We ran r²SCAN on intermetallic Sc5Ga5Al2 in C2/m, #12 and found that its resistivity times mean free path along worst axis is 30.7 ×10⁻¹⁶ Ω m². We ran r²SCAN on intermetallic Ti2Ni2Rh in P4/mbm, #127 and found that its resistivity times mean free path along worst axis is 11.0 ×10⁻¹⁶ Ω m². We ran r²SCAN on YbAuSi in Imm2 and found that its resistivity times mean free path along worst axis is 25.3 ×10⁻¹⁶ Ω m². When Sr2CaGa2Ge2 (strontium calcium gallium germanide) in Immm, #71 is calculated with r²SCAN, the resistivity times mean free path along worst axis is 230 ×10⁻¹⁶ Ω m². We ran r²SCAN on Hf2ZrPt in P4/mmm and found that its resistivity times mean free path along worst axis is 16.4 ×10⁻¹⁶ Ω m². When intermetallic ScPd8 in I4/mmm, #139 is calculated with r²SCAN, the resistivity times mean free path along worst axis is 9.53 ×10⁻¹⁶ Ω m². We ran r²SCAN on SrIrPdGaSn in P4/nmm, #129 and found that its resistivity times mean free path along worst axis is 29.4 ×10⁻¹⁶ Ω m². We ran r²SCAN on LaCuPO in P4/nmm, #129 and found that its resistivity times mean free path along worst axis is 420 ×10⁻¹⁶ Ω m². When Ti2Nb4Si3C3 in C2/c, #15 is calculated with r²SCAN, the resistivity times mean free path along worst axis is 21.2 ×10⁻¹⁶ Ω m². When Cr2TaO6 (chromium tantalum oxide) in P-31m, #162 is calculated with r2SCAN+U, the resistivity times mean free path along worst axis is 34.0 ×10⁻¹⁶ Ω m² and the spin polarisation of current is 100 %. We ran r²SCAN on SrNiAgGe (strontium nickel silver germanide) in P4/nmm, #129 and found that its resistivity times mean free path along worst axis is 22.6 ×10⁻¹⁶ Ω m². We ran r²SCAN on intermetallic FePd8Au2 in C2/m, #12 and found that its resistivity times mean free path along worst axis is 15.3 ×10⁻¹⁶ Ω m² and its spin polarisation of current is 54 %.